First-principles data

Crystal; Space group; System; Method; Result
Mo3GeSi5; Fmm2; point defect Al_Si (next to 3 Ge, 5 Mo and 2 Si), 1 in 15; r²SCAN; energy of substitution 0.04 eV
zirconium titanium nitride ZrTi4N5; Immm; -; MACE-MPA-0 (machine-learned potential); "Hill-averaged shear modulus GH 139.2 GPa; Hill Young's modulus EH 351.3 GPa; Poisson's ratio (Hill) 0.262; vL (polycrystal) 8.658 km/s; polycrystalline shear wave velocity 4.915 km/s; Debye temperature ΘD from the average sound velocity 751.0 K"